Relaxed structures from a DFT study of these cases, among others:
- the reaction HCl(g) → HCl(surface, split or whole) on hydroxylated α-Al2O3(1-102), with 4.1 terminal OH and 4.1 bridging OH per nm², after adsorbing 0.8 HCl per nm²
- the removal of one surface atom as H2O(g) on hydroxylated α-Al2O3(1-102), with 4.1 terminal OH and 4.1 bridging OH per nm², after adsorbing 0.8 HCl per nm²
- the reaction HCl(g) → HCl(surface, split or whole) on hydroxylated α-Al2O3(1-102), with 4.1 terminal OH and 4.1 bridging OH per nm², after adsorbing 1.6 HCl per nm²
- the removal of one surface atom as H2O(g) on hydroxylated α-Al2O3(1-102), with 4.1 terminal OH and 4.1 bridging OH per nm², after adsorbing 1.6 HCl per nm²
- the reaction HCl(g) → HCl(surface, split or whole) on hydroxylated α-Al2O3(1-102), with 4.1 terminal OH and 4.1 bridging OH per nm², after adsorbing 3.3 HCl per nm²
- the removal of one surface atom as AlCl3(g) on hydroxylated α-Al2O3(1-102), with 4.1 terminal OH and 4.1 bridging OH per nm², after adsorbing 3.3 HCl per nm²
- the removal of one surface atom as H2O(g) on hydroxylated α-Al2O3(1-102), with 4.1 terminal OH and 4.1 bridging OH per nm², after adsorbing 3.3 HCl per nm²
- the reaction HCl(g) → HCl(surface, split or whole) on hydroxylated α-Al2O3(1-102), with 4.1 terminal OH and 4.1 bridging OH per nm², after adsorbing 4.9 HCl per nm²

They can include metastable forms and reference structures, such as a clean host or a free molecule. Learned potentials proposed many of the starting structures, and made any amorphous part.

The starting surface (Al60H20O100), relaxed in r2SCAN+rVV10 with the first 65 atoms held:
180
Lattice="10.7983 0 0 0.6738 11.2722 0 0 0 33" pbc="T T F"
H 9.309 0.597 2
H 5.128 2.852 2.002
H 0.938 5.106 2
H 7.551 7.364 2.001
H 3.372 9.616 2.002
O 9.184 0.006 2.743
O 5 2.26 2.744
O 0.815 4.515 2.743
O 7.428 6.771 2.744
O 3.245 9.024 2.744
H 6.199 1.309 3.363
H 2.016 3.564 3.362
H 8.631 5.818 3.363
H 4.444 8.073 3.362
H 11.059 10.328 3.363
O 6.59 0.655 4.027
O 2.406 2.909 4.026
O 9.019 5.164 4.027
O 4.834 7.418 4.027
O 0.65 9.673 4.026
O 1.939 0.255 4.116
O 8.552 2.51 4.116
O 4.368 4.764 4.116
O 10.981 7.018 4.116
O 6.796 9.273 4.116
Al 8.48 0.653 4.254
Al 4.296 2.907 4.255
Al 10.91 5.162 4.255
Al 6.725 7.416 4.255
Al 2.541 9.671 4.255
Al 1.013 1.689 4.575
Al 7.627 3.944 4.575
Al 3.443 6.198 4.575
Al 10.056 8.452 4.575
Al 5.872 10.707 4.576
O 10.252 0.896 5.113
O 4.387 1.123 5.067
O 6.068 3.15 5.114
O 0.202 3.378 5.067
O 1.883 5.405 5.114
O 6.816 5.633 5.067
O 8.497 7.659 5.114
O 2.631 7.887 5.067
O 4.312 9.914 5.114
O 9.245 10.141 5.067
Al 2.867 0.288 5.807
Al 9.481 2.543 5.807
Al 5.297 4.797 5.807
Al 1.112 7.052 5.807
Al 7.726 9.306 5.807
Al 6.195 1.466 5.877
Al 2.01 3.721 5.877
Al 8.624 5.976 5.878
Al 4.439 8.23 5.877
Al 11.053 10.484 5.877
O 7.992 1.322 6.22
O 1.82 1.793 6.235
O 3.807 3.576 6.22
O 8.433 4.047 6.235
O 10.421 5.831 6.22
O 4.249 6.301 6.235
O 6.236 8.085 6.22
O 10.862 8.556 6.235
O 2.051 10.34 6.22
O 6.678 10.811 6.236
O 10.096 2.154 7.538
O 5.911 4.408 7.538
O 1.726 6.663 7.538
O 8.34 8.918 7.538
O 4.155 11.171 7.537
O 5.493 1.722 7.558
O 1.308 3.976 7.558
O 7.921 6.23 7.558
O 3.737 8.485 7.558
O 10.351 10.739 7.558
Al 8.588 0.924 7.901
Al 1.106 2.06 7.931
Al 4.403 3.179 7.901
Al 7.719 4.314 7.93
Al 11.017 5.433 7.901
Al 3.536 6.569 7.931
Al 6.832 7.688 7.901
Al 10.149 8.823 7.931
Al 2.647 9.942 7.901
Al 5.964 11.078 7.931
O 7.098 0.094 8.63
O 1.231 0.348 8.611
O 2.913 2.348 8.631
O 7.845 2.602 8.611
O 9.527 4.603 8.63
O 3.661 4.857 8.611
O 5.342 6.857 8.63
O 10.274 7.111 8.611
O 1.158 9.112 8.631
O 6.09 9.366 8.611
Al 3.039 0.636 9.311
Al 6.355 1.772 9.341
Al 9.653 2.89 9.311
Al 2.17 4.027 9.342
Al 5.468 5.145 9.311
Al 8.784 6.28 9.341
Al 1.284 7.399 9.311
Al 4.6 8.535 9.341
Al 7.897 9.654 9.31
Al 11.214 10.789 9.342
O 4.847 0.542 9.705
O 9.45 0.974 9.685
O 0.663 2.797 9.705
O 5.266 3.229 9.684
O 7.276 5.051 9.705
O 1.081 5.483 9.684
O 3.092 7.306 9.705
O 7.695 7.737 9.684
O 9.706 9.559 9.705
O 3.51 9.992 9.685
O 2.325 0.904 11.006
O 6.951 1.375 11.022
O 8.938 3.158 11.005
O 2.767 3.632 11.023
O 4.754 5.413 11.005
O 9.381 5.886 11.022
O 0.57 7.668 11.005
O 5.197 8.14 11.022
O 7.183 9.921 11.005
O 1.012 10.394 11.023
Al 5.462 0.153 11.436
Al 8.746 1.23 11.364
Al 1.277 2.407 11.436
Al 4.564 3.485 11.365
Al 7.891 4.661 11.436
Al 0.378 5.739 11.364
Al 3.706 6.916 11.436
Al 6.992 7.993 11.363
Al 10.319 9.169 11.436
Al 2.808 10.247 11.365
O 4.691 1.801 12.13
O 0.506 4.055 12.129
O 7.12 6.309 12.129
O 2.935 8.564 12.13
O 9.548 10.818 12.129
O 10.556 1.573 12.177
O 6.371 3.828 12.177
O 2.187 6.083 12.178
O 8.8 8.336 12.176
O 4.616 10.591 12.179
Al 3.132 1.007 12.666
Al 9.745 3.261 12.665
Al 5.561 5.516 12.666
Al 1.376 7.771 12.665
Al 7.989 10.024 12.666
Al 6.461 2.044 12.99
Al 2.276 4.299 12.988
Al 8.89 6.552 12.987
Al 4.707 8.808 12.99
Al 11.319 11.061 12.986
O 6.391 0.187 13.125
O 2.206 2.441 13.125
O 8.821 4.695 13.124
O 4.636 6.95 13.125
O 11.248 9.204 13.125
O 8.352 2.042 13.214
O 4.167 4.296 13.216
O 10.781 6.55 13.214
O 6.597 8.806 13.216
O 2.412 11.059 13.215
H 8.74 1.387 13.878
H 4.554 3.643 13.88
H 0.37 5.896 13.878
H 6.985 8.151 13.88
H 2.798 10.406 13.88
O 9.94 0.433 14.499
O 5.761 2.687 14.502
O 1.573 4.943 14.5
O 8.189 7.197 14.5
O 4.005 9.451 14.501
H 5.644 2.097 15.247
H 1.447 4.35 15.241
H 8.069 6.606 15.243
H 3.881 8.857 15.242
H 10.485 11.111 15.238

The surface at one coverage (Al60ClH21O100), relaxed in r2SCAN+rVV10 with the first 65 atoms held:
182
Lattice="10.7983 0 0 0.6738 11.2722 0 0 0 33" pbc="T T F"
H 9.309 0.597 2
H 5.128 2.852 2.002
H 0.938 5.106 2
H 7.551 7.364 2.001
H 3.372 9.616 2.002
O 9.184 0.006 2.743
O 5 2.26 2.744
O 0.815 4.515 2.743
O 7.428 6.771 2.744
O 3.245 9.024 2.744
H 6.199 1.309 3.363
H 2.016 3.564 3.362
H 8.631 5.818 3.363
H 4.444 8.073 3.362
H 11.059 10.328 3.363
O 6.59 0.655 4.027
O 2.406 2.909 4.026
O 9.019 5.164 4.027
O 4.834 7.418 4.027
O 0.65 9.673 4.026
O 1.939 0.255 4.116
O 8.552 2.51 4.116
O 4.368 4.764 4.116
O 10.981 7.018 4.116
O 6.796 9.273 4.116
Al 8.48 0.653 4.254
Al 4.296 2.907 4.255
Al 10.91 5.162 4.255
Al 6.725 7.416 4.255
Al 2.541 9.671 4.255
Al 1.013 1.689 4.575
Al 7.627 3.944 4.575
Al 3.443 6.198 4.575
Al 10.056 8.452 4.575
Al 5.872 10.707 4.576
O 10.252 0.896 5.113
O 4.387 1.123 5.067
O 6.068 3.15 5.114
O 0.202 3.378 5.067
O 1.883 5.405 5.114
O 6.816 5.633 5.067
O 8.497 7.659 5.114
O 2.631 7.887 5.067
O 4.312 9.914 5.114
O 9.245 10.141 5.067
Al 2.867 0.288 5.807
Al 9.481 2.543 5.807
Al 5.297 4.797 5.807
Al 1.112 7.052 5.807
Al 7.726 9.306 5.807
Al 6.195 1.466 5.877
Al 2.01 3.721 5.877
Al 8.624 5.976 5.878
Al 4.439 8.23 5.877
Al 11.053 10.484 5.877
O 7.992 1.322 6.22
O 1.82 1.793 6.235
O 3.807 3.576 6.22
O 8.433 4.047 6.235
O 10.421 5.831 6.22
O 4.249 6.301 6.235
O 6.236 8.085 6.22
O 10.862 8.556 6.235
O 2.051 10.34 6.22
O 6.678 10.811 6.236
O 10.098 2.155 7.535
O 5.909 4.41 7.535
O 1.725 6.664 7.541
O 8.343 8.918 7.535
O 4.154 11.168 7.538
O 5.49 1.721 7.556
O 1.308 3.977 7.559
O 7.922 6.232 7.555
O 3.735 8.483 7.56
O 10.352 10.739 7.557
Al 8.589 0.924 7.898
Al 1.108 2.059 7.93
Al 4.399 3.178 7.9
Al 7.719 4.317 7.927
Al 11.022 5.44 7.904
Al 3.529 6.57 7.93
Al 6.832 7.689 7.9
Al 10.154 8.821 7.932
Al 2.645 9.94 7.901
Al 5.962 11.074 7.93
O 7.098 0.095 8.626
O 1.231 0.347 8.611
O 2.911 2.347 8.632
O 7.845 2.604 8.604
O 9.528 4.605 8.626
O 3.657 4.858 8.61
O 5.34 6.86 8.634
O 10.278 7.113 8.62
O 1.16 9.108 8.634
O 6.089 9.364 8.609
Al 3.035 0.632 9.312
Al 6.354 1.773 9.33
Al 9.654 2.894 9.302
Al 2.166 4.028 9.343
Al 5.465 5.147 9.304
Al 8.789 6.279 9.338
Al 1.281 7.403 9.342
Al 4.598 8.533 9.344
Al 7.906 9.656 9.303
Al 11.21 10.787 9.34
O 4.845 0.54 9.702
O 9.449 0.976 9.675
O 0.662 2.798 9.707
O 5.263 3.228 9.675
O 7.274 5.05 9.695
O 1.081 5.484 9.691
O 3.093 7.311 9.718
O 7.695 7.737 9.673
O 9.713 9.553 9.704
O 3.509 9.988 9.692
O 2.323 0.898 11.006
O 6.947 1.382 11.011
O 8.939 3.16 10.993
O 2.766 3.622 11.023
O 4.747 5.412 10.995
O 9.382 5.885 11.017
O 5.198 8.154 11.032
O 7.184 9.926 10.99
O 1.012 10.397 11.015
O 0.608 7.661 11.056
Al 8.739 1.236 11.347
Al 7.008 7.997 11.347
Al 5.467 0.155 11.428
Al 1.267 2.4 11.434
Al 4.569 3.481 11.353
Al 7.891 4.656 11.417
Al 0.395 5.771 11.386
Al 3.666 6.896 11.448
Al 10.354 9.143 11.442
Al 2.793 10.235 11.368
O 4.693 1.798 12.118
O 7.114 6.308 12.102
O 9.541 10.831 12.106
O 10.546 1.579 12.165
O 6.373 3.824 12.158
O 0.505 4.058 12.153
O 2.182 6.044 12.182
O 8.803 8.335 12.156
O 2.953 8.581 12.19
O 4.614 10.592 12.192
Al 5.564 5.509 12.646
Al 8 10.026 12.645
Al 3.138 1.012 12.654
Al 9.735 3.264 12.657
Al 2.295 4.282 12.949
Al 1.407 7.777 12.895
Al 4.753 8.784 12.9
Al 6.465 2.042 12.979
Al 8.854 6.551 12.957
Al 11.272 11.076 12.968
O 6.393 0.184 13.111
O 2.209 2.436 13.123
O 8.8 4.692 13.115
O 4.639 6.939 13.11
O 11.214 9.24 13.12
O 8.346 2.046 13.205
O 4.182 4.285 13.199
O 10.721 6.532 13.205
O 6.614 8.798 13.181
O 2.374 11.094 13.2
H 8.74 1.393 13.872
H 4.573 3.632 13.866
H 10.996 5.881 13.883
H 7 8.149 13.863
H 2.658 10.506 13.93
O 9.924 0.46 14.491
O 5.757 2.687 14.487
O 1.702 4.887 14.55
O 8.153 7.203 14.47
O 1.987 7.405 14.641
H 2.045 6.402 14.783
H 2.811 7.846 14.928
Cl 4.203 9.435 15.022
H 5.647 2.104 15.239
H 8.008 6.633 15.225
H 10.456 11.134 15.226
H 1.67 4.263 15.276

The surface at one coverage (Al60Cl2H22O100), relaxed in r2SCAN+rVV10 with the first 65 atoms held:
184
Lattice="10.7983 0 0 0.6738 11.2722 0 0 0 33" pbc="T T F"
H 9.309 0.597 2
H 5.128 2.852 2.002
H 0.938 5.106 2
H 7.551 7.364 2.001
H 3.372 9.616 2.002
O 9.184 0.006 2.743
O 5 2.26 2.744
O 0.815 4.515 2.743
O 7.428 6.771 2.744
O 3.245 9.024 2.744
H 6.199 1.309 3.363
H 2.016 3.564 3.362
H 8.631 5.818 3.363
H 4.444 8.073 3.362
H 11.059 10.328 3.363
O 6.59 0.655 4.027
O 2.406 2.909 4.026
O 9.019 5.164 4.027
O 4.834 7.418 4.027
O 0.65 9.673 4.026
O 1.939 0.255 4.116
O 8.552 2.51 4.116
O 4.368 4.764 4.116
O 10.981 7.018 4.116
O 6.796 9.273 4.116
Al 8.48 0.653 4.254
Al 4.296 2.907 4.255
Al 10.91 5.162 4.255
Al 6.725 7.416 4.255
Al 2.541 9.671 4.255
Al 1.013 1.689 4.575
Al 7.627 3.944 4.575
Al 3.443 6.198 4.575
Al 10.056 8.452 4.575
Al 5.872 10.707 4.576
O 10.252 0.896 5.113
O 4.387 1.123 5.067
O 6.068 3.15 5.114
O 0.202 3.378 5.067
O 1.883 5.405 5.114
O 6.816 5.633 5.067
O 8.497 7.659 5.114
O 2.631 7.887 5.067
O 4.312 9.914 5.114
O 9.245 10.141 5.067
Al 2.867 0.288 5.807
Al 9.481 2.543 5.807
Al 5.297 4.797 5.807
Al 1.112 7.052 5.807
Al 7.726 9.306 5.807
Al 6.195 1.466 5.877
Al 2.01 3.721 5.877
Al 8.624 5.976 5.878
Al 4.439 8.23 5.877
Al 11.053 10.484 5.877
O 7.992 1.322 6.22
O 1.82 1.793 6.235
O 3.807 3.576 6.22
O 8.433 4.047 6.235
O 10.421 5.831 6.22
O 4.249 6.301 6.235
O 6.236 8.085 6.22
O 10.862 8.556 6.235
O 2.051 10.34 6.22
O 6.678 10.811 6.236
O 10.098 2.153 7.538
O 5.91 4.407 7.537
O 1.728 6.66 7.543
O 8.336 8.917 7.535
O 4.149 11.171 7.539
O 5.49 1.719 7.553
O 1.312 3.978 7.559
O 7.917 6.233 7.555
O 3.739 8.488 7.559
O 10.347 10.744 7.553
Al 8.587 0.931 7.908
Al 1.111 2.062 7.927
Al 4.402 3.175 7.899
Al 7.721 4.303 7.926
Al 11.023 5.435 7.906
Al 3.535 6.569 7.931
Al 6.831 7.697 7.903
Al 10.146 8.816 7.92
Al 2.649 9.947 7.906
Al 5.955 11.077 7.925
O 7.096 0.093 8.631
O 1.229 0.353 8.616
O 2.916 2.354 8.639
O 7.838 2.596 8.61
O 9.527 4.598 8.608
O 3.66 4.854 8.619
O 5.344 6.86 8.628
O 10.277 7.109 8.611
O 1.153 9.114 8.617
O 6.091 9.371 8.626
Al 3.031 0.639 9.341
Al 6.356 1.758 9.335
Al 9.661 2.888 9.318
Al 2.172 4.025 9.35
Al 5.47 5.146 9.303
Al 8.777 6.275 9.304
Al 1.288 7.406 9.331
Al 4.593 8.54 9.342
Al 7.891 9.666 9.33
Al 11.202 10.798 9.31
O 4.848 0.532 9.689
O 9.449 0.973 9.699
O 0.678 2.8 9.698
O 5.264 3.216 9.677
O 7.278 5.05 9.702
O 1.096 5.479 9.713
O 3.1 7.309 9.705
O 7.696 7.741 9.685
O 9.701 9.553 9.679
O 3.504 9.992 9.7
O 2.373 0.934 11.023
O 6.915 1.341 11.033
O 8.992 3.163 10.976
O 4.745 5.419 10.979
O 9.402 5.86 10.955
O 0.633 7.694 11.015
O 5.203 8.143 11.024
O 1.016 10.34 10.984
O 2.768 3.6 11.083
O 7.24 9.931 11.069
Al 10.314 9.102 11.341
Al 5.461 0.136 11.39
Al 8.728 1.314 11.432
Al 1.262 2.372 11.395
Al 4.588 3.433 11.359
Al 7.935 4.57 11.398
Al 0.415 5.75 11.43
Al 3.683 6.91 11.424
Al 7.019 8.04 11.371
Al 2.848 10.268 11.424
O 6.368 3.859 12.106
O 8.828 8.291 12.134
O 4.661 10.52 12.141
O 9.609 10.844 12.128
O 10.594 1.565 12.175
O 4.706 1.781 12.164
O 0.551 4.025 12.205
O 2.224 6.051 12.191
O 7.161 6.369 12.179
O 2.926 8.546 12.193
Al 5.593 5.529 12.597
Al 11.453 11.094 12.627
Al 9.038 6.482 12.666
Al 3.204 0.831 12.935
Al 6.539 2.141 12.938
Al 2.328 4.338 12.858
Al 1.391 7.668 12.919
Al 4.703 8.763 12.874
Al 8.16 9.967 12.89
Al 9.72 3.215 12.97
O 8.302 2.055 13.091
O 8.765 4.732 13.083
O 10.741 6.565 13.095
O 4.655 6.93 13.103
O 2.353 11.056 13.096
O 6.361 0.165 13.204
O 2.221 2.422 13.237
O 4.191 4.284 13.171
O 6.576 8.822 13.187
O 11.166 9.247 13.157
H 10.433 9.185 13.842
H 5.632 0.067 13.864
H 1.565 2.261 13.947
H 4.571 3.673 13.867
H 6.751 8.287 13.971
O 3.982 0.508 14.529
O 5.778 2.639 14.501
O 8.895 9.537 14.462
O 4.405 9.28 14.645
O 1.967 4.701 14.661
H 4.431 10.287 14.803
H 1.969 5.655 14.931
H 4.418 1.245 14.979
H 1.136 4.281 14.992
H 3.587 8.888 15.019
Cl 10.529 2.818 15.069
Cl 1.951 7.631 15.139
H 6.384 2.952 15.177
H 8.885 10.141 15.206

The surface at one coverage (Al60Cl2H22O100), relaxed in r2SCAN+rVV10 with the first 65 atoms held:
184
Lattice="10.7983 0 0 0.6738 11.2722 0 0 0 33" pbc="T T F"
H 9.309 0.597 2
H 5.128 2.852 2.002
H 0.938 5.106 2
H 7.551 7.364 2.001
H 3.372 9.616 2.002
O 9.184 0.006 2.743
O 5 2.26 2.744
O 0.815 4.515 2.743
O 7.428 6.771 2.744
O 3.245 9.024 2.744
H 6.199 1.309 3.363
H 2.016 3.564 3.362
H 8.631 5.818 3.363
H 4.444 8.073 3.362
H 11.059 10.328 3.363
O 6.59 0.655 4.027
O 2.406 2.909 4.026
O 9.019 5.164 4.027
O 4.834 7.418 4.027
O 0.65 9.673 4.026
O 1.939 0.255 4.116
O 8.552 2.51 4.116
O 4.368 4.764 4.116
O 10.981 7.018 4.116
O 6.796 9.273 4.116
Al 8.48 0.653 4.254
Al 4.296 2.907 4.255
Al 10.91 5.162 4.255
Al 6.725 7.416 4.255
Al 2.541 9.671 4.255
Al 1.013 1.689 4.575
Al 7.627 3.944 4.575
Al 3.443 6.198 4.575
Al 10.056 8.452 4.575
Al 5.872 10.707 4.576
O 10.252 0.896 5.113
O 4.387 1.123 5.067
O 6.068 3.15 5.114
O 0.202 3.378 5.067
O 1.883 5.405 5.114
O 6.816 5.633 5.067
O 8.497 7.659 5.114
O 2.631 7.887 5.067
O 4.312 9.914 5.114
O 9.245 10.141 5.067
Al 2.867 0.288 5.807
Al 9.481 2.543 5.807
Al 5.297 4.797 5.807
Al 1.112 7.052 5.807
Al 7.726 9.306 5.807
Al 6.195 1.466 5.877
Al 2.01 3.721 5.877
Al 8.624 5.976 5.878
Al 4.439 8.23 5.877
Al 11.053 10.484 5.877
O 7.992 1.322 6.22
O 1.82 1.793 6.235
O 3.807 3.576 6.22
O 8.433 4.047 6.235
O 10.421 5.831 6.22
O 4.249 6.301 6.235
O 6.236 8.085 6.22
O 10.862 8.556 6.235
O 2.051 10.34 6.22
O 6.678 10.811 6.236
O 10.096 2.151 7.537
O 5.911 4.411 7.534
O 1.723 6.666 7.54
O 8.342 8.919 7.54
O 4.157 11.169 7.538
O 5.491 1.72 7.556
O 1.306 3.976 7.558
O 7.923 6.233 7.557
O 3.736 8.485 7.558
O 10.351 10.737 7.56
Al 8.587 0.922 7.9
Al 1.106 2.056 7.93
Al 4.401 3.178 7.898
Al 7.721 4.316 7.927
Al 11.019 5.439 7.904
Al 3.528 6.572 7.928
Al 6.838 7.695 7.904
Al 10.148 8.822 7.932
Al 2.645 9.94 7.901
Al 5.967 11.072 7.932
O 7.1 0.091 8.631
O 1.231 0.345 8.611
O 2.911 2.347 8.629
O 7.845 2.602 8.606
O 9.526 4.603 8.628
O 3.657 4.859 8.606
O 5.341 6.863 8.63
O 10.275 7.114 8.621
O 1.157 9.112 8.639
O 6.093 9.366 8.62
Al 3.045 0.633 9.307
Al 6.35 1.77 9.331
Al 9.651 2.89 9.305
Al 2.165 4.029 9.334
Al 5.467 5.15 9.298
Al 8.785 6.281 9.342
Al 1.278 7.405 9.338
Al 4.604 8.531 9.343
Al 7.904 9.659 9.338
Al 11.209 10.785 9.345
O 4.852 0.533 9.705
O 9.448 0.972 9.684
O 0.659 2.796 9.706
O 5.263 3.23 9.669
O 7.273 5.051 9.699
O 1.08 5.484 9.685
O 3.09 7.31 9.712
O 7.697 7.738 9.683
O 9.714 9.558 9.721
O 3.51 9.987 9.684
O 2.323 0.902 10.996
O 6.947 1.383 11.006
O 8.936 3.154 10.998
O 2.762 3.626 11.015
O 4.746 5.414 10.987
O 9.382 5.873 11.019
O 0.602 7.66 11.05
O 5.199 8.153 11.028
O 7.222 9.919 11.045
O 1.014 10.412 11.028
Al 4.562 3.489 11.34
Al 5.502 0.129 11.437
Al 8.725 1.225 11.354
Al 1.274 2.404 11.43
Al 7.882 4.65 11.419
Al 0.402 5.768 11.378
Al 3.667 6.892 11.434
Al 7.027 8.029 11.372
Al 2.81 10.237 11.355
Al 10.316 9.12 11.454
O 4.686 1.812 12.101
O 0.509 4.056 12.148
O 7.115 6.311 12.131
O 10.545 1.581 12.181
O 6.363 3.83 12.151
O 2.184 6.041 12.17
O 8.799 8.296 12.165
O 2.947 8.58 12.171
O 4.615 10.591 12.175
O 9.554 10.852 12.171
Al 3.15 1.014 12.638
Al 9.743 3.269 12.65
Al 5.555 5.513 12.641
Al 2.297 4.281 12.946
Al 8.874 6.535 12.927
Al 1.411 7.769 12.881
Al 4.721 8.784 12.877
Al 8.033 10.035 12.88
Al 11.322 11.053 12.88
Al 6.417 2.057 12.965
O 6.356 0.22 13.113
O 2.211 2.433 13.115
O 8.803 4.686 13.117
O 4.622 6.937 13.105
O 11.218 9.229 13.107
O 8.31 2.079 13.194
O 4.176 4.291 13.193
O 10.737 6.519 13.193
O 6.56 8.779 13.179
O 2.393 11.086 13.173
H 8.598 1.491 13.925
H 4.568 3.64 13.864
H 11.017 5.869 13.872
H 6.826 8.14 13.876
H 2.661 10.519 13.928
O 5.738 2.709 14.486
O 1.7 4.883 14.546
O 8.283 7.141 14.53
O 1.982 7.407 14.63
O 8.605 9.66 14.627
H 2.052 6.408 14.779
H 8.65 8.659 14.773
H 2.794 7.865 14.931
H 9.436 10.086 14.916
Cl 10.133 0.448 15.013
Cl 4.18 9.44 15.006
H 5.616 2.114 15.227
H 1.669 4.258 15.271
H 8.22 6.52 15.257

The surface at one coverage (Al60Cl4H24O100), relaxed in r2SCAN+rVV10 with the first 65 atoms held:
188
Lattice="10.7983 0 0 0.6738 11.2722 0 0 0 33" pbc="T T F"
H 9.309 0.597 2
H 5.128 2.852 2.002
H 0.938 5.106 2
H 7.551 7.364 2.001
H 3.372 9.616 2.002
O 9.184 0.006 2.743
O 5 2.26 2.744
O 0.815 4.515 2.743
O 7.428 6.771 2.744
O 3.245 9.024 2.744
H 6.199 1.309 3.363
H 2.016 3.564 3.362
H 8.631 5.818 3.363
H 4.444 8.073 3.362
H 11.059 10.328 3.363
O 6.59 0.655 4.027
O 2.406 2.909 4.026
O 9.019 5.164 4.027
O 4.834 7.418 4.027
O 0.65 9.673 4.026
O 1.939 0.255 4.116
O 8.552 2.51 4.116
O 4.368 4.764 4.116
O 10.981 7.018 4.116
O 6.796 9.273 4.116
Al 8.48 0.653 4.254
Al 4.296 2.907 4.255
Al 10.91 5.162 4.255
Al 6.725 7.416 4.255
Al 2.541 9.671 4.255
Al 1.013 1.689 4.575
Al 7.627 3.944 4.575
Al 3.443 6.198 4.575
Al 10.056 8.452 4.575
Al 5.872 10.707 4.576
O 10.252 0.896 5.113
O 4.387 1.123 5.067
O 6.068 3.15 5.114
O 0.202 3.378 5.067
O 1.883 5.405 5.114
O 6.816 5.633 5.067
O 8.497 7.659 5.114
O 2.631 7.887 5.067
O 4.312 9.914 5.114
O 9.245 10.141 5.067
Al 2.867 0.288 5.807
Al 9.481 2.543 5.807
Al 5.297 4.797 5.807
Al 1.112 7.052 5.807
Al 7.726 9.306 5.807
Al 6.195 1.466 5.877
Al 2.01 3.721 5.877
Al 8.624 5.976 5.878
Al 4.439 8.23 5.877
Al 11.053 10.484 5.877
O 7.992 1.322 6.22
O 1.82 1.793 6.235
O 3.807 3.576 6.22
O 8.433 4.047 6.235
O 10.421 5.831 6.22
O 4.249 6.301 6.235
O 6.236 8.085 6.22
O 10.862 8.556 6.235
O 2.051 10.34 6.22
O 6.678 10.811 6.236
O 10.091 2.155 7.541
O 5.907 4.405 7.542
O 1.725 6.653 7.536
O 3.736 8.489 7.55
O 8.341 8.916 7.536
O 4.153 11.173 7.539
O 5.49 1.728 7.559
O 1.309 3.971 7.56
O 7.924 6.229 7.554
O 10.351 10.75 7.555
Al 8.585 0.934 7.908
Al 1.101 2.06 7.925
Al 4.401 3.186 7.909
Al 7.721 4.317 7.926
Al 11.019 5.428 7.906
Al 3.532 6.555 7.92
Al 6.844 7.688 7.902
Al 10.15 8.819 7.929
Al 2.644 9.947 7.899
Al 5.964 11.077 7.925
O 7.093 0.101 8.628
O 1.236 0.354 8.625
O 2.913 2.349 8.642
O 7.84 2.609 8.623
O 9.529 4.602 8.629
O 3.656 4.851 8.628
O 5.344 6.855 8.609
O 10.275 7.102 8.611
O 1.162 9.113 8.613
O 6.091 9.366 8.609
Al 3.033 0.642 9.33
Al 6.348 1.784 9.331
Al 9.649 2.896 9.336
Al 5.473 5.15 9.327
Al 8.792 6.276 9.343
Al 1.278 7.396 9.313
Al 4.603 8.526 9.293
Al 7.906 9.657 9.328
Al 11.195 10.798 9.325
Al 2.164 4.018 9.351
O 4.841 0.544 9.69
O 9.44 0.984 9.703
O 0.667 2.783 9.698
O 5.263 3.231 9.715
O 7.284 5.05 9.691
O 1.084 5.465 9.709
O 3.097 7.304 9.669
O 7.701 7.728 9.692
O 9.719 9.551 9.683
O 3.519 9.988 9.686
O 6.926 1.35 11.03
O 9.008 3.193 11.025
O 4.813 5.451 11.005
O 9.371 5.84 11.046
O 0.635 7.677 10.973
O 5.209 8.08 10.975
O 7.225 9.941 10.997
O 1.013 10.412 10.99
O 2.366 0.903 11.076
O 2.75 3.57 11.057
Al 3.677 6.859 11.34
Al 2.784 10.24 11.347
Al 5.496 0.12 11.35
Al 8.741 1.25 11.421
Al 1.255 2.376 11.391
Al 4.578 3.515 11.436
Al 7.903 4.645 11.381
Al 0.407 5.763 11.441
Al 7.051 7.994 11.418
Al 10.349 9.109 11.391
O 8.826 8.302 12.116
O 3.009 8.586 12.147
O 4.65 10.574 12.137
O 9.53 10.809 12.117
O 10.62 1.514 12.196
O 4.737 1.786 12.179
O 6.435 3.815 12.166
O 0.554 4.008 12.204
O 2.247 6.074 12.152
O 7.155 6.287 12.191
Al 4.858 8.824 12.608
Al 3.251 0.909 12.816
Al 6.588 2.092 12.841
Al 2.406 4.359 12.85
Al 11.275 11.006 12.834
Al 9.799 3.114 12.869
Al 5.614 5.406 12.85
Al 9.047 6.616 12.863
Al 1.363 7.723 12.883
Al 8.067 9.879 12.878
O 11.214 9.206 13.043
O 8.34 2.029 13.086
O 4.169 4.304 13.082
O 10.8 6.524 13.082
O 4.62 6.983 13.146
O 6.542 8.819 13.092
O 6.362 0.166 13.159
O 2.217 2.398 13.225
O 8.816 4.69 13.203
O 2.358 11.033 13.175
H 3.998 6.92 13.902
H 2.493 10.445 13.933
H 6.376 11.268 13.859
H 1.612 2.256 13.975
H 8.223 4.557 13.962
O 6.087 2.412 14.638
O 1.955 4.751 14.638
O 8.641 7.144 14.616
O 8.698 9.736 14.605
O 10.782 11.255 14.623
H 8.721 8.15 14.723
H 9.976 10.65 14.76
H 9.889 0.887 14.91
H 5.249 1.991 14.927
H 6.064 3.356 14.924
H 1.084 4.409 14.937
H 2.009 5.702 14.895
H 7.765 6.869 14.943
Cl 3.889 0.434 14.993
Cl 2.344 7.717 14.985
Cl 10.465 2.954 15.084
Cl 6.289 5.328 15.075
H 8.049 9.997 15.265
